Calculated properties

We ran r2SCAN ΔSCF on r2SCAN+rVV10 geometries on a Si atom (in SiH3; bonded to 3 H, and to Si of the surface) of reacted SiH3(NMe2) (split into SiH3 (on Si) and C2H6N (on Si)) on bare Si(100), with buckled dimers (p(2×2)) (coverage 0.85 per nm²) (remark: its lab check passed, but had no case like this; other products may be lower) and found that its BE(Si 2p3/2) relative to E_vac of the surface prior to adsorption (single-line experimental calibration) is 104.98 eV, its E_B(Si 2p3/2) − E_B(substrate Si 2p3/2) is 0.74 eV, its Si 2p3/2 core-level shift excluding final-state screening, relative to the same line of the substrate is -0.38 eV and its final-state component of the Si 2p3/2 CLS (referenced to the substrate line) is 1.12 eV. When a surface Si atom (bonded to 3 O, and to F of the adsorbate; 1.5 Å below the adsorbate-free surface's top heavy atom) beside reacted SiF4 (split into F3Si (on O) and F (on Si)) on dehydrated amorphous SiO2 surface exposing strained silicon atoms and bearing 1.4 free OH groups per square nanometer (coverage 0.69 per nm²) is calculated with r2SCAN ΔSCF on r2SCAN+rVV10 geometries (remark: its lab check passed, but had no case like this; one small patch, and a learned potential made the glass; the surface is metastable, as it has a lower form; other products may be lower), the BE(Si 2p3/2) relative to E_vac of the surface prior to adsorption (single-line experimental calibration) is 109.38 eV, the E_B(Si 2p3/2) − E_B(substrate Si 2p3/2) is 0.57 eV, the Si 2p3/2 core-level shift excluding final-state screening, relative to the same line of the substrate is 0.26 eV and the final-state component of the Si 2p3/2 CLS (referenced to the substrate line) is 0.31 eV.